Compound  Space group  Functional  Result
MgIr2Si2  I4/mmm  r²SCAN  unsigned quadrupole coupling constant (QCC) of Ir 663 MHz; position of the highest-frequency peak in the iridium NQR spectrum 331 MHz
LiPuNS  R-3m  r²SCAN  unsigned quadrupole coupling constant (QCC) of N 0.307 MHz; position of the highest-frequency peak in the nitrogen NQR spectrum 0.255 MHz; S-site Vzz 2.44 ×10²¹ V/m²; EFG asymmetry parameter η at the S site 0.24; unsigned quadrupole coupling constant (QCC) of S 4.09 MHz; position of the highest-frequency peak in the sulfur NQR spectrum 2.07 MHz
LaAu2ZnAl2  P-3m1  r²SCAN  unsigned quadrupole coupling constant (QCC) of Au 109 MHz; position of the highest-frequency peak in the gold NQR spectrum 54.3 MHz
Pd2AuZn6  P-62m  r²SCAN  unsigned quadrupole coupling constant (QCC) of Au 40.1 MHz; position of the highest-frequency peak in the gold NQR spectrum 20.0 MHz
Ba5Os2O9Br2  P6_3/mmc  r²SCAN  unsigned quadrupole coupling constant (QCC) of Br 0.198 MHz; position of the highest-frequency peak in the bromine NQR spectrum 0.101 MHz
La3AuSnS7  P6_3  r²SCAN  unsigned quadrupole coupling constant (QCC) of Au 512 MHz; position of the highest-frequency peak in the gold NQR spectrum 256 MHz
NiIr2  Immm  r²SCAN  unsigned quadrupole coupling constant (QCC) of Ir 118 MHz; position of the highest-frequency peak in the iridium NQR spectrum 59.1 MHz
Cs3LiIrO4  C2/c  r²SCAN  unsigned quadrupole coupling constant (QCC) of Ir 1017 MHz; position of the highest-frequency peak in the iridium NQR spectrum 510 MHz
MoIrP  Pnma  r²SCAN  unsigned quadrupole coupling constant (QCC) of Ir 146 MHz; position of the highest-frequency peak in the iridium NQR spectrum 78.8 MHz
AuIrS2  R-3m  r²SCAN  unsigned quadrupole coupling constant (QCC) of Ir 287 MHz; position of the highest-frequency peak in the iridium NQR spectrum 144 MHz
TiIrZn2  Pmmn  r²SCAN  unsigned quadrupole coupling constant (QCC) of Ir 103 MHz; position of the highest-frequency peak in the iridium NQR spectrum 54.4 MHz
SrAu2In2  I4/mmm  r²SCAN  unsigned quadrupole coupling constant (QCC) of Au 150 MHz; position of the highest-frequency peak in the gold NQR spectrum 74.9 MHz
ScRh6Ir  P4/mmm  r²SCAN  unsigned quadrupole coupling constant (QCC) of Ir 153 MHz; position of the highest-frequency peak in the iridium NQR spectrum 76.5 MHz
Au4Al  I4/m  r²SCAN  unsigned quadrupole coupling constant (QCC) of Al 0.144 MHz; position of the highest-frequency peak in the aluminum NQR spectrum 0.043 MHz
LiIrSn4  I4/mcm  r²SCAN  unsigned quadrupole coupling constant (QCC) of Ir 5.68 MHz; position of the highest-frequency peak in the iridium NQR spectrum 2.84 MHz
Ca2IrPtN  P4/mmm  r²SCAN  unsigned quadrupole coupling constant (QCC) of Ir 1152 MHz; position of the highest-frequency peak in the iridium NQR spectrum 576 MHz
Pd2AuZn3  P4/mmm  r²SCAN  unsigned quadrupole coupling constant (QCC) of Au 103 MHz; position of the highest-frequency peak in the gold NQR spectrum 51.3 MHz
LaIrGa  P6_3/mmc  r²SCAN  unsigned quadrupole coupling constant (QCC) of Ir 626 MHz; position of the highest-frequency peak in the iridium NQR spectrum 313 MHz
Y6CoNi  Pmc2_1  r²SCAN  unsigned quadrupole coupling constant (QCC) of Ni 27.6 MHz; position of the highest-frequency peak in the nickel NQR spectrum 14.2 MHz
Ba7Au2In2  Cmmm  r²SCAN  unsigned quadrupole coupling constant (QCC) of In 149 MHz; position of the highest-frequency peak in the indium NQR spectrum 24.1 MHz
Pt3CuB  C2/m  r²SCAN  unsigned quadrupole coupling constant (QCC) of B 0.341 MHz; position of the highest-frequency peak in the boron NQR spectrum 0.171 MHz
BiAuOTe  P4/nmm  r²SCAN  unsigned quadrupole coupling constant (QCC) of Au 26.5 MHz; position of the highest-frequency peak in the gold NQR spectrum 13.3 MHz
Sr3Ir4Al4  I-43m  r²SCAN  unsigned quadrupole coupling constant (QCC) of Ir 312 MHz; position of the highest-frequency peak in the iridium NQR spectrum 156 MHz
RuAuAl2  P4/mmm  r²SCAN  unsigned quadrupole coupling constant (QCC) of Au 287 MHz; position of the highest-frequency peak in the gold NQR spectrum 144 MHz
ScAu3Al7  R-3c  r²SCAN  unsigned quadrupole coupling constant (QCC) of Au 83.6 MHz; position of the highest-frequency peak in the gold NQR spectrum 42.5 MHz
Zr4RuIr3  I4/mmm  r²SCAN  unsigned quadrupole coupling constant (QCC) of Ru 12.7 MHz; position of the highest-frequency peak in the ruthenium NQR spectrum 3.80 MHz
Ti3RuIr2  P4/mmm  r²SCAN  unsigned quadrupole coupling constant (QCC) of Ir 23.2 MHz; position of the highest-frequency peak in the iridium NQR spectrum 11.6 MHz
ThIrIn5  P4/mmm  r²SCAN  unsigned quadrupole coupling constant (QCC) of Ir 28.2 MHz; position of the highest-frequency peak in the iridium NQR spectrum 14.1 MHz
CrGeOS  P1  r²SCAN  unsigned quadrupole coupling constant (QCC) of Ge 76.9 MHz; position of the highest-frequency peak in the germanium NQR spectrum 12.5 MHz; O-site Vzz -7.35 ×10²¹ V/m²; EFG asymmetry parameter η at the O site 0.66; unsigned quadrupole coupling constant (QCC) of O 4.55 MHz; position of the highest-frequency peak in the oxygen NQR spectrum 1.27 MHz
KNa3Au2Bi2  Pm  r²SCAN+rVV10  unsigned quadrupole coupling constant (QCC) of Au 480 MHz; position of the highest-frequency peak in the gold NQR spectrum 254 MHz
MgIn2IrO6  R3  r²SCAN  unsigned quadrupole coupling constant (QCC) of Ir 617 MHz; position of the highest-frequency peak in the iridium NQR spectrum 311 MHz
Na3Cu2IrO6  C2/m  r²SCAN+U  unsigned quadrupole coupling constant (QCC) of Ir 301 MHz; position of the highest-frequency peak in the iridium NQR spectrum 159 MHz